Calculated properties

At the ωB97M-V/C-PCM//B3LYP-D4 level, H3PO4-induced splitting of Ti(OH)2F-OTi(OH)3 (TiO2 model cluster) at its Ti–O bond under aqueous conditions (microsolvated by 3 extra waters, 1 mol/L etchant, metal binds the entering ligand first) (remark: this method missed its lab check; the vibrations don't confirm a saddle; includes the metal's uptake of water; the metal may hold too few waters; forms with a further bridge, which can be much lower, were left out) shows a Gibbs energy of the third transition state relative to the separated reactants (Ti-O breaks, 25 °C) of -10.4 kJ/mol.

At the r2SCAN+rVV10 level, SiH2Cl2 on an otherwise clean Cu(110) surface (not dissociated, surface concentration 0.93E14 cm-2) (remark: at best metastable, as a reacted form is lower in r2SCAN+rVV10) shows a deformation energy of the surface of 0.13 eV, a deformation energy of the adsorbate of 3.41 eV, an interaction energy of the deformed adsorbate and surface of -4.92 eV, a nonlocal dispersion term of the adsorption energy of -0.47 eV, a zero-point energy change on adsorption of -0.04 eV and a highest harmonic wavenumber of the adsorbate of 1448 cm-1.

According to r2SCAN ΔSCF on r2SCAN+rVV10 geometries, a Ta atom (in C8H24N4Ta; bonded to 4 N, and to N of the surface) of reacted Ta(NMe2)5 (split into C8H24N4Ta (on Al and N) and C2H6N (on Al)) on pristine AlN(10-10) (areal coverage of 0.59 per square nanometer) (remark: its lab check passed, but had no case like this; its calibration, in a metal, may not carry over; other products may be lower; less sure, as electrons probably drifted into a level that the hole pulls down; less sure for a transition metal in a compound) has a core-level Ta 4f7/2 binding energy (from the vacuum level of the adsorbate-free surface, calibrated to one measured line) of 31.02 eV.

According to r²SCAN, an O atom (bonded to 1 In and 3 Zn; 3.44 Å from the defect) at interstitial H (charge -1; as a hydroxyl; nearest metals Zn at 2.3 Å, Zn at 2.5 Å, Zn at 2.7 Å, In at 2.7 Å and In at 2.7 Å) in amorphous ternary oxide containing indium and zinc in a mole ratio of 1 to 3 (remark: not checked against measurements; a learned potential made the glass; it may ionize in a larger cell; metals trap two of the electrons, and in HSE06 such forms are almost never as stable as charge +1; without the cell's charged background, about 0.2 eV higher per unit of positive charge; with the core hole its sign may differ) has an initial-state O 1s binding-energy shift (relative to its element's mean in the defect-free film) of -0.40 eV and an initial-state O 1s binding-energy shift (relative to the same atom without the defect) of -0.14 eV.

According to rev-vdW-DF2, solid Mn(C17H29)(C13H23) (C17H29 has SMILES CC(C)(C)c1cc(C(C)(C)C)[c-](C(C)(C)C)c1, C13H23 has SMILES C=C(C=C([CH2-])C(C)(C)C)C(C)(C)C) (molecular crystal, space group P21/c, Z = 4 in the primitive cell) has a mean Mn-C bond length of 2.300 Å, a shortest intermolecular H-H contact of 2.10 Å, a shortest intermolecular C-H contact of 2.73 Å and a shortest intermolecular C-C contact of 3.58 Å.

At the r²SCAN level, an O atom (bonded to 4 In; 3.96 Å from the defect) at an O vacancy holding one H (charge -1; as H on metal; the missing O was bonded to 4 In; nearest metals In at 2.0 Å, In at 2.0 Å, In at 2.5 Å, In at 2.5 Å and Zn at 3.4 Å) in amorphous In-Ga-Zn oxide (In:Ga:Zn = 10:1:1) (remark: such values missed their lab check; a learned potential made the glass; it may ionize in a larger cell; metals trap two of the electrons, and in HSE06 such forms are almost never as stable as charge +1) shows a quadrupole coupling C_Q of ¹⁷O of -1.79 MHz and a field-gradient asymmetry η of 0.86.

At the LDA level, polar orthorhombic (Pca21) Hf0.5Zr0.5O2 ((101) film at -2% biaxial strain, one quasi-random Hf16Zr16O64 cell, uniform polarization reversal with the polar and spacer layers swapping roles) (remark: not checked against measurements) shows a switching barrier of 54.9 meV per formula unit and a spontaneous polarization (half the charge switched along c) of 60.9 μC/cm².

According to transition-state theory on RPBE//r2SCAN+rVV10, the etch step (*O)3SiF + HF(g) + NH3(g) → (*O)2SiF2 + *OH + NH3(g) (HF breaking the Si-O back bond, with NH3 as the proton's relay) on amorphous SiO2 surface bearing 4.1 OH per square nanometre (initial Si site coordination: 1 F at 1.59 Å + 3 O at 1.60/1.63/1.63 Å, A_cell = 1.45 nm²) (remark: r2SCAN+rVV10 missed its lab check on barriers; one patch of a glass that a learned potential made; one site of one small amorphous model; the reference surface relaxed to a lower form; the surface is metastable, as it has a lower form; this method's largest rise lies between other states) has a log10 of the rate constant of crossing the barrier in s⁻¹ (from the adsorbed state, 25 °C) of 1.0, a log10 of the rate constant of crossing the barrier in s⁻¹ (from the adsorbed state, 250 °C) of 6.2 and a log10 of the rate constant of crossing the barrier in s⁻¹ (from the adsorbed state, 600 °C) of 9.1.

At the r²SCAN level, Si on Ga's site with added H near the interface of Al2O3 on GaN(0001) (3.5 Å from the Al2O3/Ga-face GaN(0001) interface (interface 1), on the GaN side) (remark: one site in one model; the passivant doesn't stay bonded at the defect; not checked against measurements) shows a binding energy (positive if bound) relative to a free H atom (charge +1 before and after) of -0.45 eV.

At the rev-vdW-DF2 level, SiBr2Cl2 adsorbate on the Si-terminated (021) surface of ZrSi2 (axis setting c < a < b) (remark: this method missed its lab check on binding energies) shows a harmonic free energy of adsorption at 10 Pa (200 °C) of 0.85 eV, a harmonic free energy of adsorption at 10 Pa (300 °C) of 1.10 eV and a harmonic free energy of adsorption at 10 Pa (400 °C) of 1.36 eV.

At the B3LYP-D4/C-PCM with 12 explicit outer waters level, aqueous [Hg(C2O4)2(H2O)3]²⁻ (octahedral, singlet, ligand bound by 3 carboxyl O; ligand, in any protonation state: oxalate) shows a mean bond length from Hg to the ligand's carboxyl O of 2.292 Å, a mean bond length from Hg to water of 2.605 Å, a number of hydrogen bonds donated to the outer waters of 5 and a number of hydrogen bonds accepted from the outer waters of 8.

At the r2SCAN+rVV10 level, Bi-substitutional Sb in freestanding ML BiOCl (remark: not checked against measurements) shows a formation energy when neutral (from solid Sb and solid Bi) of 0.36 eV.

According to r2SCAN-D4/SMD//B3LYP-D4 with no outer waters and a literature proton hydration energy, H⁺ release from [Cu(C3H4N2)2(H2O)4]²⁺ yielding [Cu(C3H4N2)2(OH)(H2O)2]⁺ + H2O in water (ligand, in any protonation state: pyrazole) (remark: the same calculation in ωB97M-V/SMD missed its lab check; the method's mean absolute error on like measurements is 4.0 log units) has a pKa at 25 °C of 4.3.

According to r2SCAN with HSE06 band edges, Ni_i in zinc-blende ZnS (remark: a lower state may be missing) has a zero phonon line (electron capture at charge +1) of 1.69 eV, a relaxation energy (electron capture at charge +1) of 0.35 eV, a mean phonon energy (electron capture at charge +1) of 26 meV, a lower bound on the Huang Rhys factor (electron capture at charge +1) of 13.4, a classical barrier to nonradiative capture (electron capture at charge +1) of 1.29 eV and an emission width at 300 K (electron capture at charge +1) of 0.33 eV.

At the PBEsol on HSE06 geometries level, vanadium (V, which isn't a vacancy) on Si's site next to interstitial C in 4H-SiC in P63mc (4H polytype, charge 0, spin 1/2, on the quasi-cubic site of Si, about Cs symmetry, nucleus: Si with 4 C at 1.86 to 1.90 Å, 3.11 Å from the atom with the most spin, mean of 2 alike) shows a net spin on the atom (in its Voronoi cell) of 0.008 electrons.

According to r2SCAN+rVV10, wurtzite AlN with 8.33% Mg and 8.33% Si on the cation sublattice ((0001) layer, 0% biaxial strain, one quasi-random Al40Mg4Si4N48 structure, lowest polarization-inversion path found with no constraint on the path, 48 formula units) has a volume per cation site (at the transition state) of 21.17 Å³, a c/a ratio (at the transition state) of 1.626 and a calculated band gap (at the transition state) of 3.85 eV.

At the r2SCAN with HSE06 band edges level, interstitial Mn in PbZrO3 in Pbam (in the growth that favours it most, with chemical potentials relative to the elements of -1.7 eV for Mn) (remark: a lower state may be missing; not checked against measurements) shows a formation energy with Fermi level at valence band top (charge +4) of -5.62 eV, a formation energy with Fermi level at valence band top (charge +3) of -4.89 eV, a formation energy with Fermi level at valence band top (charge +2) of -2.38 eV, a formation energy with Fermi level at valence band top (charge +1) of 0.90 eV, a formation energy with Fermi level at valence band top (charge 0) of 4.36 eV and a formation energy with Fermi level at valence band top (charge -1) of 7.87 eV.

At the r2SCAN with semicore states level, an O atom (bonded to 3 In and 1 Ga at 1.90 to 2.35 Å) in amorphous In-Ga oxide (In:Ga = 3:1) (defect-free, quenched sample 8) (remark: such values missed their lab check; a learned potential made the glass) shows a quadrupole coupling C_Q of ¹⁷O of 1.48 MHz.

At the r²SCAN level, Co_Ga in zinc-blende gallium antimonide (lowest-energy structure taken separately for each charge) (remark: not checked against measurements) shows a relaxation volume (charge -1, Fermi level at the valence band top) of -7.9 Å³, a relaxation volume (charge -1, Fermi level at the conduction band bottom) of -30.5 Å³, a slope of the formation energy with tensile biaxial strain in the (001) plane (charge -1, Fermi level at the valence band top) of 30 meV/% and a slope of the formation energy with tensile strain under uniaxial stress along [110] (charge -1, Fermi level at the valence band top) of 15 meV/%.

According to transition-state theory on RPBE//r2SCAN+rVV10, the reaction C2H5* + H* → C2H6(g) (recombinative desorption) at the two atoms of one dimer (Ga-C2H5 and P-H) on otherwise clean GaP(001)-2×4 with mixed dimers (2.36 nm² cell) (remark: r2SCAN+rVV10 missed its lab check on barriers; a higher saddle may lie on the way; the surface rearranged as it relaxed) has a log10 of the rate constant of crossing the barrier in s⁻¹ (400 °C) of 1.7, a log10 of the rate constant of crossing the barrier in s⁻¹ (550 °C) of 3.7 and a log10 of the rate constant of crossing the barrier in s⁻¹ (700 °C) of 5.2.

According to ωB97M-V//ωB97X-D3(BJ), gaseous Cr(NH2) (name: amidochromium) (remark: not checked against measurements) has an adiabatic electron affinity of 0.63 eV.

According to G0W0@ωB97X-D3(BJ)//ωB97X-D3(BJ), gaseous MgCp(NEt2) (name: (cyclopentadienyl)(diethylamido)magnesium) (remark: not checked against measurements) has a binding energy of occupied level 2 (counted from the highest, with levels of like energy grouped) of 8.9 eV, a binding energy of occupied level 3 (counted from the highest, with levels of like energy grouped) of 10.4 eV, a binding energy of occupied level 4 (counted from the highest, with levels of like energy grouped) of 11.7 eV, a binding energy of occupied level 5 (counted from the highest, with levels of like energy grouped) of 12.0 eV, a binding energy of occupied level 6 (counted from the highest, with levels of like energy grouped) of 12.8 eV and a binding energy of occupied level 7 (counted from the highest, with levels of like energy grouped) of 13.0 eV.

At the PBEsol with a finer k-mesh on r2SCAN+rVV10 geometries level, (001)-oriented polar orthorhombic Hf0.5Zr0.5O2 (space group Pca2_1) between short-circuited oxygen-terminated IrO2(100) electrodes (8 cation planes thick, ordered alloy, rutile IrO2 strained to fit the film, abrupt single-domain model, polarization counted from cubic fluorite, with 1/2 N added for each outermost cation at its top interface, at the top electrode) (remark: the same calculation in r2SCAN+rVV10 missed its lab check; an electrode reconstructed; includes any change in the interface's bonding) shows a change in the electron barrier on polarization switching (pointing away from the electrode minus toward it) of 0.20 eV.

According to GGA-PBEsol, the band of the Zn-C stretch of CH2 bonded to C and Zn (one mode per cell) at the reacting site after the step ZnEt2 → ZnEt* + Et* on bare Rh(111) surface (slab model with a cell area of 1.0 nm²) (remark: the product may have lower forms) has a mean length of the stretching bonds of 1.956 Å.